Relaxed structures from a DFT study of the gas-phase ligand exchange RhF6 + Ga(CH3)3 → Rh(CH3)F5 + Ga(CH3)2F

They can include metastable forms and fragments. Learned potentials proposed many of the starting structures.

The products' complex (3 C, 6 F, 1 Ga, 9 H and 1 Rh atoms, quartet), relaxed in ωB97X-D3(BJ):
20
pbc="F F F"
Rh -1.622 -0.342 0.939
F 1.751 -1.881 -0.63
F -1.526 1.467 0.986
F -0.668 -0.272 -1.077
F 0.3 -0.371 1.303
F -1.597 -2.145 0.895
F -3.425 -0.294 0.54
Ga 1.136 -0.232 -0.591
C -2.153 -0.388 2.89
H -1.205 -0.503 3.428
H -2.827 -1.247 2.975
H -2.655 0.57 3.063
C 2.051 1.478 -0.463
H 2.406 1.618 0.569
H 2.908 1.534 -1.147
H 1.343 2.285 -0.704
C 1.441 -0.31 -3.169
H 0.796 -1.19 -3.225
H 1.023 0.672 -3.406
H 2.524 -0.449 -3.178

The reactants' complex (3 C, 6 F, 1 Ga, 9 H and 1 Rh atoms, quartet), relaxed in ωB97X-D3(BJ):
20
pbc="F F F"
Rh 2.237 -0.712 -0.966
F 2.252 0.883 -1.818
F 0.281 -0.656 -1.102
F 2.039 -2.241 -0.021
F 1.853 0.256 0.672
F 2.472 -1.629 -2.529
F 4.044 -0.7 -0.729
Ga -0.251 0.353 0.584
C -0.635 -0.998 1.927
H -0.463 -1.996 1.499
H -1.669 -0.939 2.295
H 0.052 -0.869 2.778
C -0.409 2.221 0.075
H 0.312 2.817 0.656
H -0.161 2.331 -0.991
H -1.419 2.618 0.25
C -2.565 -0.168 -0.607
H -2.32 0.376 -1.522
H -2.433 -1.252 -0.586
H -3.216 0.303 0.134
